formula & system & method & remark & result \\
\hline
a-InGaZnO$_4$ at a low density of 4.75 g/cm³ & Ga atom (neighbours O at 1.85, 1.86, 2.02 and 2.09 Å; H at 1.72 Å; nearest metal Zn at 2.91 Å; 1.72 Å from the defect) at interstitial H (charge -1; as H on metal; nearest metals Ga at 1.7 Å, Zn at 1.7 Å, Zn at 3.4 Å, In at 3.6 Å and Zn at 3.6 Å) & DFT (r2SCAN) & such values missed their lab check; a learned potential made the glass; usually not the lowest form at this charge & quadrupole coupling C_Q of ⁷¹Ga -29.2 MHz; field-gradient asymmetry η 0.25 \\
amorphous indium-gallium oxide (3:1 In:Ga) & Ga atom (neighbours O at 1.81, 1.82, 1.83 and 1.93 Å; nearest metal Ga at 3.05 Å; 2.53 Å from the defect) at interstitial H (charge +1; as a hydroxyl; nearest metals Ga at 2.5 Å, In at 2.7 Å, Ga at 2.9 Å, Ga at 3.2 Å and In at 3.2 Å) & DFT (r2SCAN) & such values missed their lab check; a learned potential made the glass; the sign means little, as η is near 1 & quadrupole coupling C_Q of ⁷¹Ga -14.0 MHz; field-gradient asymmetry η 0.97 \\
amorphous In-Ga-Zn oxide (In:Ga:Zn = 1:3:6) & Ga atom (bonded to 4 O; 3.75 Å from the defect) at an O vacancy (charge +2; the missing O was bonded to 2 In, 1 Ga and 1 Zn; nearest metals In at 2.0 Å, Zn at 2.2 Å, Ga at 2.3 Å, In at 2.7 Å and Zn at 3.3 Å) & HSE06 on r2SCAN geometries & such values missed their lab check; a learned potential made the glass; includes a lasting rearrangement of the glass & quadrupole coupling C_Q of ⁷¹Ga 13.8 MHz \\
amorphous In-Ga-Zn oxide (In:Ga:Zn = 1:4:1) & Ga atom (bonded to 5 O; 3.92 Å from the defect) at an O vacancy holding two H (charge +2; as one H on metal and a hydroxyl; the missing O was bonded to 1 In and 2 Ga; nearest metals Ga at 1.6 Å, Ga at 2.0 Å, In at 2.6 Å, Ga at 3.2 Å and Ga at 3.3 Å) & HSE06 on r2SCAN geometries & such values missed their lab check; a learned potential made the glass & quadrupole coupling C_Q of ⁷¹Ga -10.2 MHz \\
non-crystalline In–Ga–Zn oxide with [In]:[Ga]:[Zn] = 3:2:1 & Ga atom (bonded to 4 O; 3.77 Å from the defect) at an O vacancy holding two H (charge +2; as one H on metal and a hydroxyl; the missing O was bonded to 2 In and 1 Zn; nearest metals In at 1.9 Å, Zn at 2.3 Å, In at 2.6 Å, Ga at 2.9 Å and Ga at 3.3 Å) & LAK on r2SCAN geometries & such values missed their lab check; a learned potential made the glass & quadrupole coupling C_Q of ⁷¹Ga -15.5 MHz \\
amorphous In-Ga-Zn oxide (In:Ga:Zn = 5:1:3) & Ga atom (bonded to 4 O; 3.72 Å from the defect) at an O vacancy (charge 0; the missing O was bonded to 2 In, 1 Ga and 1 Zn; nearest metals Ga at 1.7 Å, Zn at 1.7 Å, In at 2.5 Å, In at 3.0 Å and Ga at 3.5 Å) & DFT (r2SCAN) & such values missed their lab check; a learned potential made the glass & quadrupole coupling C_Q of ⁷¹Ga 10.5 MHz; field-gradient asymmetry η 0.73 \\
amorphous gallium-zinc oxide (1:1 Ga:Zn) & Ga atom (bonded to 4 O; 3.54 Å from the defect) at interstitial H (charge +1; as a hydroxyl; nearest metals Ga at 2.4 Å, Ga at 2.5 Å, Ga at 2.5 Å, Zn at 2.6 Å and Zn at 2.7 Å) & LAK on r2SCAN geometries & such values missed their lab check; a learned potential made the glass & quadrupole coupling C_Q of ⁷¹Ga -11.2 MHz \\
non-crystalline In–Ga–Zn oxide with [In]:[Ga]:[Zn] = 2:1:1 & Ga atom (bonded to 5 O; 3.89 Å from the defect) at an O vacancy holding two H (charge 0; as two H on metals; the missing O was bonded to 3 In and 1 Zn; nearest metals In at 2.0 Å, In at 2.2 Å, In at 2.3 Å, Zn at 3.1 Å and Ga at 3.6 Å) & LAK on r2SCAN geometries & such values missed their lab check; a learned potential made the glass & quadrupole coupling C_Q of ⁷¹Ga 18.5 MHz \\
non-crystalline In–Ga–Zn oxide with [In]:[Ga]:[Zn] = 1:2:1 & Ga atom (bonded to 4 O at 1.81 to 1.87 Å), quenched, defect-free, sample ID 3 & DFT (r2SCAN) & such values missed their lab check; a learned potential made the glass & quadrupole coupling C_Q of ⁷¹Ga 20.1 MHz; field-gradient asymmetry η 0.71 \\
amorphous In-Ga-Zn oxide (In:Ga:Zn = 4:2:3) & Ga atom (bonded to 4 O and 1 H; to 4 O without the defect; 2.06 Å from the defect) at interstitial H (charge -1; as H on metal; nearest metals In at 1.9 Å, Ga at 2.0 Å, Ga at 2.1 Å, Ga at 2.8 Å and Zn at 3.4 Å) & DFT (r2SCAN) & such values missed their lab check; a learned potential made the glass; usually not the lowest form at this charge & quadrupole coupling C_Q of ⁷¹Ga 19.3 MHz; field-gradient asymmetry η 0.83 \\
amorphous In-Ga-Zn oxide (In:Ga:Zn = 1:3:2) & Ga atom (bonded to 4 O; 3.05 Å from the defect) at interstitial H (charge -1; as a hydroxyl; nearest metals Ga at 2.4 Å, In at 2.7 Å, In at 2.8 Å, Ga at 3.1 Å and Zn at 3.4 Å) & DFT (r2SCAN) & such values missed their lab check; a learned potential made the glass; metals trap two of the electrons, and in HSE06 such forms are almost never as stable as charge +1 & quadrupole coupling C_Q of ⁷¹Ga 10.7 MHz; field-gradient asymmetry η 0.45 \\
amorphous indium-gallium oxide (1:5 In:Ga) & Ga atom (bonded to 4 O; 2.64 Å from the defect) at an O vacancy holding two H (charge +2; as one H on metal and a hydroxyl; the missing O was bonded to 3 Ga; nearest metals Ga at 2.0 Å, Ga at 2.2 Å, Ga at 2.6 Å, Ga at 3.2 Å and Ga at 3.4 Å) & DFT (r2SCAN) & such values missed their lab check; a learned potential made the glass & quadrupole coupling C_Q of ⁷¹Ga 15.1 MHz; field-gradient asymmetry η 0.65 \\
amorphous indium-gallium oxide (1:1 In:Ga) & Ga atom (bonded to 4 O; 3.60 Å from the defect) at an O vacancy holding two H (charge +2; as one H on metal and a hydroxyl; the missing O was bonded to 2 In and 1 Ga; nearest metals Ga at 1.9 Å, In at 2.3 Å, In at 2.3 Å, Ga at 3.6 Å and In at 3.7 Å) & DFT (r2SCAN) & such values missed their lab check; a learned potential made the glass & quadrupole coupling C_Q of ⁷¹Ga 7.1 MHz; field-gradient asymmetry η 0.38 \\
non-crystalline In–Ga–Zn oxide with [In]:[Ga]:[Zn] = 2:1:2 & Ga atom (bonded to 4 O; to 5 O without the defect; 2.12 Å from the defect) at an O vacancy (charge 0; the missing O was bonded to 1 In and 2 Ga; nearest metals Ga at 1.2 Å, In at 1.9 Å, Ga at 2.1 Å, Ga at 3.3 Å and Zn at 3.4 Å) & LAK on r2SCAN geometries & such values missed their lab check; a learned potential made the glass; it may ionize in a larger cell; the sign means little, as η is near 1 & quadrupole coupling C_Q of ⁷¹Ga 13.0 MHz \\
non-crystalline In–Ga–Zn oxide with [In]:[Ga]:[Zn] = 2:2:1 & Ga atom (bonded to 4 O; 3.49 Å from the defect) at interstitial H (charge -1; as a hydroxyl; nearest metals Zn at 2.3 Å, Ga at 2.4 Å, Ga at 2.4 Å, In at 2.8 Å and In at 2.9 Å) & DFT (r2SCAN) & such values missed their lab check; a learned potential made the glass; it may ionize in a larger cell; metals trap two of the electrons, and in HSE06 such forms are almost never as stable as charge +1 & quadrupole coupling C_Q of ⁷¹Ga 29.1 MHz; field-gradient asymmetry η 0.24 \\
amorphous indium-gallium oxide (1:2 In:Ga) & Ga atom (bonded to 4 O; 2.80 Å from the defect) at interstitial H (charge +1; as a hydroxyl; nearest metals Ga at 2.3 Å, In at 2.5 Å, Ga at 2.7 Å, Ga at 2.8 Å and In at 3.1 Å) & DFT (r2SCAN) & such values missed their lab check; a learned potential made the glass & quadrupole coupling C_Q of ⁷¹Ga 15.3 MHz; field-gradient asymmetry η 0.50 \\